Simulation summary

When Sr2Ge3O8 in C2/m is calculated with MACE-MPA-0 (machine-learned potential), the formation enthalpy is -2.28 eV per atom.

When tetragonal Pt$_{5}$PbP in P4/mmm, tetragonal is calculated with GAM, the formation enthalpy is -0.28 eV per atom.

When monoclinic Ca$_{2}$Au$_{2}$Cu$_{3}$ in C2/m, monoclinic (+1.2% uniaxial strain along [001]) is calculated with SevenNet-0 (machine-learned potential), the E(ε) − E(0) is 0.480 meV atom⁻¹ and the uniaxial tensile stress (negative in compression) is 0.659 GPa.

We ran GGA-PBEsol on Ru2HfVN4 in R3m (remark: doubtful) and found that its maximum local spin moment is 0.780 μB.

We ran PET-OMat-S (machine-learned potential) on orthorhombic PdFeCo$_{6}$ in Cmmm, orthorhombic and found that its lowest q = 0 optical phonon frequency ν$_{opt}$ (minus sign if imaginary) is 87.86 cm-1.

We ran GGA-PBEsol on tetragonal strontium magnesium tetrafluoride in I4$_{1}$/a, tetragonal and found that its density ρ is 3.705 g/cm³, its average nearest-neighbor distance is 2.002 angstrom, its lattice constant a is 5.421 angstrom, its c is 11.46 angstrom and its mean distance d$_{avg}$ of the 4 nearest atoms from the Mg site is 1.909 angstrom. When SrMgF4 (Cmcm) is measured, the density is 3.9 g/cm³ (X-ray density, X-ray powder diffraction).

When trigonal In$_{2}$Al$_{4}$As$_{5}$Bi in P3m1, trigonal (-2.25% biaxial strain in the (0001) plane) is calculated with r2SCANh, the theoretical min. direct gap is 0.649 eV.

We ran r2SCAN+rVV10 on tetragonal LuGaH$_{4}$F$_{2}$ in I4/mmm, tetragonal and found that its theoretical min. direct gap is 3.559 eV.